Computed values

Mn at the Σ = 9 (114)[1-10] symmetric tilt grain boundary in fcc Ir (boundary loaded with 0.8 solute atoms per nm²) was studied in r2SCAN (remark: this method missed its lab check; a lower structure may exist), where its segregation energy from its most stable site in bulk Ir (negative if bound) (most stable site) equals -0.34 eV.